Computed values

crystal & space group & functional & remark & formation enthalpy [eV atom⁻¹] \\
\hline
InAuSeTe & R3m & DFT (PBEsol) & - & -0.17 \\
Cr4MgCoO8 & F-43m & r2SCAN meta-GGA & not the ground state; doubtful: it includes the strain energy of another functional's geometry & -2.38 \\
potassium indium pyrophosphate & C2 & DFT (PBEsol) & - & -2.20 \\
ordered Ta0.5Nb0.5Re & C2/m & DFT (PBEsol) & - & -0.17 \\